Calculated properties

Within r2SCAN, a neutral Ti vacancy in TiV2Co9 (P4/mmm) (48-atom cell) (remark: doubtful) is found to have a density of states within about 0.4 eV of the Fermi level of 0.731 states/eV per atom, a spin polarisation near the Fermi level of -86.10 %, a net spin moment of the cell of 29.5 μB and a largest spin moment on one atom of 1.508 μB.

Within r2SCAN, scandium telluride (Sc7Te) (#63) is found to have a density of states within about 0.4 eV of the Fermi level of 1.202 states/eV per atom.

Within r2SCAN+SOC, neutral Pt on the Rh site (PtRh) in YScRhPt intermetallic (#99) (32-atom supercell) is found to have a density of states within about 0.4 eV of the Fermi level of 0.533 states/eV per atom.

Re substituting for Mo in TiWMo2Co12 (P-6m2) (1 in 6) was studied in r2SCAN, where its density of states within about 0.4 eV of the Fermi level equals 0.863 states/eV per atom.

Within HSEsol, Ru replacing Ta (RuTa) in tantalum sulfide (TaS2) (#166) (1 out of 8) is found to have a density of states within about 0.4 eV of the Fermi level of 0.309 states/eV per atom.

Neutral Ag on the Al site (AgAl) in Sc4Ag2ZnAl intermetallic (#166) (32-atom supercell) was studied in PBEsol, where its density of states within about 0.4 eV of the Fermi level equals 0.941 states/eV per atom.

Within r2SCAN+SOC, Pt replacing Rh (PtRh) in Ir4Rh intermetallic (#12) (1 out of 6) is found to have a density of states within about 0.4 eV of the Fermi level of 0.971 states/eV per atom.

Y2IrPd3Ga4 intermetallic (#115) was studied in LDA, where its density of states within about 0.4 eV of the Fermi level equals 0.548 states/eV per atom.

Within HSE06, Al substituting for Si (site 1 of 3) in Zr2Co3Si5 (C2/c) (1 in 20) is found to have a density of states within about 0.4 eV of the Fermi level of 0.226 states/eV per atom, a spin polarisation near the Fermi level of -0.56 %, a net spin moment of the cell of 1.622 μB and a largest spin moment on one atom of 0.763 μB.

YScSi3Ge3 (#12) was studied in WC, where its density of states within about 0.4 eV of the Fermi level equals 0.360 states/eV per atom.

Si replacing As (SiAs) in barium tantalum ruthenium arsenide (BaTaRuAs2) (#119) (1 out of 10) was studied in HSE06, where its density of states within about 0.4 eV of the Fermi level equals 0.332 states/eV per atom.

Within LDA, a neutral C interstitial in Ti2GaC (R-3m) (64-atom cell) is found to have a density of states within about 0.4 eV of the Fermi level of 0.419 states/eV per atom.

Within PBEsol, Cd replacing Mg (CdMg) in SrMgAu5 intermetallic (#119) (1 out of 4) is found to have a density of states within about 0.4 eV of the Fermi level of 0.342 states/eV per atom.

Neutral Nb on the Al site (NbAl) (next to 3 Al, 12 Fe and 1 Nb) in NbFe8Al3 intermetallic (#156) (36-atom supercell) was studied in PBEsol, where its density of states within about 0.4 eV of the Fermi level equals 1.015 states/eV per atom, its spin polarisation near the Fermi level equals -0.07 %, its net spin moment of the cell equals 29.08 μB and its largest spin moment on one atom equals 1.634 μB.

Within r2SCAN, MnFeCo2Ni4 intermetallic (#99) is found to have a density of states within about 0.4 eV of the Fermi level of 0.715 states/eV per atom, a spin polarisation near the Fermi level of -54.57 % and a largest spin moment on one atom of 3.564 μB.

Within PBEsol+U, In replacing Co (InCo) in barium uranium cobalt oxide (Ba2UCoO6) (#225) (1 out of 4) (remark: doubtful) is found to have a density of states within about 0.4 eV of the Fermi level of 0.000 states/eV per atom.

Neutral Cr on the Hf site (CrHf) in HfCrAl6 intermetallic (#123) (32-atom supercell) was studied in r2SCAN, where its density of states within about 0.4 eV of the Fermi level equals 0.349 states/eV per atom, its spin polarisation near the Fermi level equals -12.45 %, its net spin moment of the cell equals 11.28 μB and its largest spin moment on one atom equals 2.844 μB.

Hf replacing Ta (HfTa) (site 1 of 2) in Ta4SnC2As (#187) (1 out of 16) was studied in vdW-DF3-opt2, where its density of states within about 0.4 eV of the Fermi level equals 0.395 states/eV per atom.

Within vdW-DF-cx, Cu replacing Sn (CuSn) in Cu3Au-type Pt3Sn (with 12.5% copper) is found to have a density of states within about 0.4 eV of the Fermi level of 0.518 states/eV per atom.

Ge replacing Al (GeAl) (site 1 of 6) in TaNb3Al12 intermetallic (#10) (1 out of 24) was studied in r2SCAN-L, where its density of states within about 0.4 eV of the Fermi level equals 0.209 states/eV per atom.

Within WC, MgYAg intermetallic (#189) is found to have a density of states within about 0.4 eV of the Fermi level of 0.865 states/eV per atom.

Within HSE06, Sr2Pt3AgAl4 intermetallic (#115) is found to have a density of states within about 0.4 eV of the Fermi level of 0.435 states/eV per atom.

SrPd (P21/m) was studied in HSE06, where its density of states within about 0.4 eV of the Fermi level equals 0.282 states/eV per atom.

Sr4SbP2 (#122) was studied in r2SCAN, where its density of states within about 0.4 eV of the Fermi level equals 0.784 states/eV per atom.

A neutral vacancy on the Ta sublattice (VTa) in Ta2MoRh9 intermetallic (#123) (48-atom supercell) was studied in HSE06, where its density of states within about 0.4 eV of the Fermi level equals 0.438 states/eV per atom.

Within HSE06, gold indium bismuth antimonide (Au2In2BiSb) (#115) is found to have a density of states within about 0.4 eV of the Fermi level of 0.326 states/eV per atom.

A neutral Zr self-interstitial (Zr_i) in ZrGaAl2 intermetallic (#123) (32-atom supercell) was studied in TM, where its density of states within about 0.4 eV of the Fermi level equals 0.446 states/eV per atom.

Within MVS, neutral Fe on the Sc site (FeSc) in Sc2Fe3Ir intermetallic (#166) (24-atom supercell) is found to have a density of states within about 0.4 eV of the Fermi level of 0.452 states/eV per atom, a spin polarisation near the Fermi level of -23.86 %, a net spin moment of the cell of 31.84 μB and a largest spin moment on one atom of 3.243 μB.

Within r2SCAN, a neutral vacancy on the Co sublattice (VCo) (14-fold site) in Ti4Co3Pd intermetallic (#166) (32-atom supercell) (remark: doubtful) is found to have a density of states within about 0.4 eV of the Fermi level of 0.823 states/eV per atom, a spin polarisation near the Fermi level of 19.64 %, a net spin moment of the cell of 9.21 μB and a largest spin moment on one atom of 1.532 μB.

Within PBEsol, Au replacing Cu (AuCu) in NbPtCu4 intermetallic (#216) (1 out of 16) is found to have a density of states within about 0.4 eV of the Fermi level of 0.501 states/eV per atom.

Within r2SCAN, Ta2Mo9 (P-1) is found to have a density of states within about 0.4 eV of the Fermi level of 0.473 states/eV per atom.

Neutral H in an interstitial position (H_i) in Zr6RuSn2 intermetallic (#189) (27-atom supercell) was studied in r2SCAN, where its density of states within about 0.4 eV of the Fermi level equals 0.885 states/eV per atom.